Simulation summary

Crystal & Space group & Case & Theory & Remark & Result \\
\hline
trigonal RuIr$_{2}$Si$_{2}$ & P$\bar{3}$m1 & - & HSE & without LO-TO splitting & maximum zone-center phonon frequency (no LO-TO splitting) 388 cm⁻¹ \\
rhombohedral NaZnSeH & R$\bar{3}$m & (11$\bar{2}$0) biaxial strain, ε$_{∥}$ = +1.5%, ε$_{⊥}$ = 0 & M06-SX & - & theoretical VBM–CBM gap 3.57 eV \\